DFT results

compound & system & theory & remark & result \\
\hline
6-layer stack of BN in Ab Bc Ab Ca Bc Ca stacking & stacking sequence read from the bottom up, capital letters denote anions & r2SCAN+rVV10 & not checked against measurements & mean electrostatic potential at the atomic positions in layer 2 referenced to that in layer 1 (bottom layer counted first) 139.2 mV; Δn$_e$ transferred upwards from layer 1 to layer 2 -3.30 ×10¹² cm⁻²; mean electrostatic potential at the atomic positions in layer 3 referenced to that in layer 2 (bottom layer counted first) -118.1 mV; Δn$_e$ transferred upwards from layer 2 to layer 3 3.23 ×10¹² cm⁻²; mean electrostatic potential at the atomic positions in layer 4 referenced to that in layer 3 (bottom layer counted first) -125.1 mV; Δn$_e$ transferred upwards from layer 3 to layer 4 3.23 ×10¹² cm⁻² \\
6-layer MoS$_2$ stacked AbA BcB AbA BcB CaC AbA from bottom to top & stacking sequence read from the bottom up, capital letters denote anions & optB86b-vdW & not checked against measurements & mean electrostatic potential at the atomic positions in layer 2 referenced to that in layer 1 (bottom layer counted first) -48.6 mV; mean electrostatic potential at the atomic positions in layer 3 referenced to that in layer 2 (bottom layer counted first) 56.8 mV; mean electrostatic potential at the atomic positions in layer 4 referenced to that in layer 3 (bottom layer counted first) -58.3 mV; mean electrostatic potential at the atomic positions in layer 5 referenced to that in layer 4 (bottom layer counted first) -59.5 mV; mean electrostatic potential at the atomic positions in layer 6 referenced to that in layer 5 (bottom layer counted first) -66.5 mV \\
5-layer stack of H-MoTe2 in AbA BcB CaC AbA CaC stacking & stacking sequence read from the bottom up, capital letters denote anions & r2SCAN+rVV10 & not checked against measurements & mean electrostatic potential at the atomic positions in layer 2 referenced to that in layer 1 (bottom layer counted first) -45.2 mV; Δn$_e$ transferred upwards from layer 1 to layer 2 1.45 ×10¹² cm⁻²; mean electrostatic potential at the atomic positions in layer 3 referenced to that in layer 2 (bottom layer counted first) -53.7 mV; Δn$_e$ transferred upwards from layer 2 to layer 3 1.59 ×10¹² cm⁻²; mean electrostatic potential at the atomic positions in layer 4 referenced to that in layer 3 (bottom layer counted first) -50.6 mV; Δn$_e$ transferred upwards from layer 3 to layer 4 1.57 ×10¹² cm⁻² \\